Simulation summary

Q: What does r2SCAN+rVV10 give for RbCaNpBr6 in P-31c?
A: The volume is 38.3 Å³/atom.